HSE06+BSE gives orthorhombic scandium niobate (ScNbO4) [Cmc2_1] an exciton binding energy (lowest direct state) of 0.543 eV and a n_BSE(589 nm) of 2.292. r2SCAN predicts that cubic Mg6SnO8 [Fm-3m] has a m_e* of 0.36 m0. r2SCAN gives orthorhombic Y2ScInN4 [Pmm2] a ΔH_f of -1.52 eV atom⁻¹. MS-PBEl gives orthorhombic Sr2Mg2CdAgSn4 [C222] a density of states N(E) averaged over approximately E_F ± 0.4 eV of 0.274 states/eV per atom and an energy of mixing ΔE_mix (reference states: SrMgAgSn2 and SrMgCdSn2, both in space group I-4m2) of -4.866 meV atom⁻¹. r²SCAN+rVV10 predicts that monoclinic Ca3Tl3SeS2Cl3 [Cm] (+1% uniaxial strain along [100]) has a wavenumber of the lowest-lying optical phonon at the Brillouin zone centre (negative if imaginary) of 41.73 cm⁻¹. r2SCAN gives Sc2Ru3Pt [R-3m] a density of 9.903 g/cm^3, an avg. NN distance r_NN of 2.710 Å, a unit cell dimension a of 5.086 Å, a c-axis lattice parameter of 13.21 Å and an average of the 12 shortest interatomic distances from the Ru site of 2.817 Å. HSE06 predicts that NbAuAl2 [P4/mmm] (remark: without LO-TO splitting) has a highest phonon wavenumber at q = 0 (without LO–TO splitting) of 324 cm⁻¹. r²SCAN+rVV10 gives orthorhombic Cs2CuAuO4 [Amm2] (remark: doubtful: it includes the strain energy of another functional's geometry) a ΔH_f of -1.04 eV atom⁻¹. MACE-MPA-0 (machine-learned potential) gives tetragonal LiCo2GaO4 [I-42m] (remark: not the ground state) a c44 of 72.53 GPa and a VRH Poisson's ratio of 0.315. PBEsol+D4 predicts that orthorhombic bromine monochloride (BrCl) [Cmcm] (+1% biaxial strain in the (100) plane) (remark: doubtful: it relaxed to a cell whose proportions differ from the given one's by over 8%; without LO-TO splitting) has a highest phonon wavenumber at q = 0 (without LO–TO splitting) of 283 cm⁻¹. SevenNet-0 (machine-learned potential) predicts that LiRuF6 [P312] has a G_VRH of 8.50 GPa, a Hill Young's modulus E_H of 22.76 GPa, a c11 of 39.32 GPa, a c12 of 17.05 GPa, a c13 of 13.43 GPa and a c33 of 45.62 GPa. WC gives tetragonal Zr5Li [P4/mmm] a density of states N(E) averaged over approximately E_F ± 0.2 eV of 1.179 states/eV per atom.